compound, space group, functional, result
Tl3Y2USe6, "C2/m, #12", r2SCAN+rVV10, volume 29.1 A^3/atom
La2GaAl5, "Amm2, #38", r2SCAN, 44 component of the elastic stiffness tensor in Voigt notation 27.3 GPa; 55 component of the elastic stiffness tensor in Voigt notation 68.1 GPa; 66 component of the elastic stiffness tensor in Voigt notation 60.0 GPa